Ag$_{2}$HgZrSTe$_{3}$ (Cm, monoclinic) was studied in HSE06, where its calculated direct gap E$_{g}$,dir equals 1.215 eV. Within OFR2, Be2SeTe (I-42d) is found to have a calculated direct gap E$_{g}$,dir of 2.369 eV. BiAlF$_{6}$ (R$\bar{3}$, rhombohedral) was studied in r²SCAN, where its calculated direct gap E$_{g}$,dir equals 6.103 eV. PbCd$_{3}$Se$_{3}$Te (Pmm2, orthorhombic) (+3% (010) biaxial strain, out-of-plane dimension fixed) was studied in PBEsol, where its calculated direct gap E$_{g}$,dir equals 1.499 eV. Within DD-RSH-CAM, CuGaC$_{4}$N$_{4}$ (P$\bar{4}$3m, cubic) is found to have a calculated direct gap E$_{g}$,dir of 7.519 eV. CsK$_{2}$Br$_{3}$ (Immm, orthorhombic) (under an applied pressure of 4 GPa) was studied in GW (G₀W₀@HSE06), where its calculated direct gap E$_{g}$,dir equals 7.454 eV. Within HSE12s+SOC, TlNbO4 (P2/c) is found to have a calculated direct gap E$_{g}$,dir of 4.139 eV, a G$_{H}$ of 52.95 GPa, a Young's modulus (Voigt–Reuss–Hill average) of 143.8 GPa, a polycrystalline Poisson's ratio ν (Hill average) of 0.358, a longitudinal sound speed in the polycrystalline material of 5.468 km s⁻¹ and a speed of sound (shear waves, polycrystal) of 2.570 km s⁻¹. Within HSE06, Al$_{4}$P$_{2}$AsSb (Amm2, orthorhombic) (+1.5% (001) biaxial strain, out-of-plane dimension fixed) is found to have a calculated direct gap E$_{g}$,dir of 1.353 eV. Within HSE06, MgS (P63mc) is found to have a calculated direct gap E$_{g}$,dir of 4.525 eV. HfZrTiS6 (Cm) (+2.4% uniaxial strain along [010], other dimensions held) was studied in HSE06+D3(BJ), where its calculated direct gap E$_{g}$,dir equals 1.405 eV. CsRb2NbSe3Te (Cm) was studied in AM05, where its calculated direct gap E$_{g}$,dir equals 1.843 eV. SbP$_{3}$ (R3, rhombohedral) was studied in PBEsol, where its calculated direct gap E$_{g}$,dir equals 0.664 eV. Within B3LYP, AgCuIn$_{2}$Te$_{4}$ (I$\bar{4}$2m, tetragonal) is found to have a calculated direct gap E$_{g}$,dir of 0.921 eV. YScO$_{4}$ (Cm, monoclinic) (under an applied pressure of 9 GPa) was studied in LDA, where its calculated direct gap E$_{g}$,dir equals 3.824 eV. Fr$_{2}$NaScBr$_{2}$Cl$_{4}$ (I4/mmm, tetragonal) (lattice parameters set to Fr$_{2}$AgScBr$_{2}$Cl$_{4}$ values) was studied in PBE0, where its calculated direct gap E$_{g}$,dir equals 5.816 eV. Pb5CdSe3Te3 (P3m1) was studied in PBEsol0, where its calculated direct gap E$_{g}$,dir equals 1.511 eV, its G$_{H}$ equals 21.39 GPa, its Young's modulus (Voigt–Reuss–Hill average) equals 56.64 GPa, its elastic tensor component C$_{11}$ equals 76.50 GPa, its elastic tensor component C$_{12}$ equals 43.77 GPa and its elastic tensor component C$_{13}$ equals 41.78 GPa. Zn$_{3}$SeTe$_{2}$ (P3m1, trigonal) was studied in HSE06, where its calculated direct gap E$_{g}$,dir equals 1.579 eV and its hole effective mass m$_{h}$* harmonically averaged over directions equals 0.257 m0. Within r2SCANh, ScAl$_{2}$GaN$_{4}$ (Pmm2, orthorhombic) (lattice parameters set to YAl$_{2}$GaN$_{4}$ values) is found to have a calculated direct gap E$_{g}$,dir of 3.742 eV. Within LDA, KAsF$_{6}$ (R$\bar{3}$, rhombohedral) (+3% [0001] uniaxial strain) is found to have a calculated direct gap E$_{g}$,dir of 4.775 eV. Within DD-r2SCANH+SOC, LaZrBiO6 (P312) is found to have a calculated direct gap E$_{g}$,dir of 4.631 eV. Within HSE06, CdHgZn$_{2}$Se$_{4}$ (P3m1, trigonal) is found to have a calculated direct gap E$_{g}$,dir of 1.060 eV. Within RS-DDH, Al$_{2}$PAs (R3m, rhombohedral) (biaxially strained by +0.75% in the (0001) plane) is found to have a calculated direct gap E$_{g}$,dir of 2.878 eV. Mg$_{2}$Cd$_{2}$HgTe$_{5}$ (R3m, rhombohedral) (under an applied pressure of 4.5 GPa) was studied in DD-RSH-CAM+SOC, where its calculated direct gap E$_{g}$,dir equals 1.642 eV. Within HSE06, RbRhTe2 (R-3m) (on the lattice of KRhTe2) is found to have a calculated direct gap E$_{g}$,dir of 1.268 eV.